| compound | system | functional | remark | result |
|---|---|---|---|---|
| amorphous Si42C10O64 cell representing H-free SiOC with 9 at.% C | reaction Si-C + H2 → Si-H + H-C of one molecule with one Si-C bond, at one 2.05 Å bond picked for a low transition state, with the attacked Si bonded to 2 O and 2 C, and the leaving C to 4 Si at angles of 100°, 101° and 113° to the bond | rev-vdW-DF2 on r²SCAN+rVV10 geometries | the same calculation in r2SCAN+rVV10 missed its lab check on reaction energies; the glass is a bond-switching model | ΔEr with respect to the isolated gas molecule and the empty glass host (exothermic if < 0) -0.01 eV |
| Al(CH3)3F(ads) → Al(CH3)3(ads) + F(ads) on Al-terminated Al3Ta(110) | - | rev-vdW-DF2 | this method puts whole depositions too far uphill | reaction energy with each species adsorbed separately -0.04 eV |